freestanding (111)-oriented monoclinic ZrO₂ (P21/c) thin film with a thickness of 2 cation layers, O → 2 F substitution, 4 per 49 Å² on each side by r2SCAN on r2SCAN+rVV10 geometries (remark: not checked against measurements) -> surface energy (mean of both faces, relative to the crystal and free HF and H2O at 0 K) -0.9 J m⁻², excess energy over the bulk monoclinic (P21/c) polymorph and free HF and H₂O molecules at 0 K -709.6 meV per cation, ΔE_rxn per O exchanged for 2 F (clean-slab reference, HF consumed, H₂O formed, negative if favored) -1.722 eV, absolute vacuum-level difference between the two surfaces 0.00 eV
freestanding (111)-oriented monoclinic HfO₂ (P21/c) thin film with a thickness of 5 cation layers, each surface carrying 3 added HCl per 49 Å² by LDA on r2SCAN+rVV10 geometries (remark: not checked against measurements) -> surface energy (mean of both faces, relative to the crystal and free HCl at 0 K) 0.0 J m⁻², relative energy ΔE taking the bulk m-phase (P21/c) and isolated HCl at 0 K as zero -14.8 meV per cation, integral adsorption energy per HCl, starting from the uncovered film (negative for exothermic uptake) -1.711 eV